First-principles data

O-vacancy defect in low-density a-InGaZnO4 (4.75 g cm⁻³), 168-atom sample no. 4
functional: DD-PBE0 + transition-state theory with r2SCAN prefactors
remark: a learned potential made the glass; not checked against measurements; corrected for the glass's own relaxation
log10 of the defect's diffusivity in cm²/s (at 100 °C, Fermi level at the conduction band minimum, with trapping at charge 0): -40.9
log10 of the defect's diffusivity in cm²/s (at 200 °C, Fermi level at the conduction band minimum, with trapping at charge 0): -32.4
log10 of the defect's diffusivity in cm²/s (at 300 °C, Fermi level at the conduction band minimum, with trapping at charge 0): -26.9
log10 of the defect's diffusivity in cm²/s (at 400 °C, Fermi level at the conduction band minimum, with trapping at charge 0): -23.1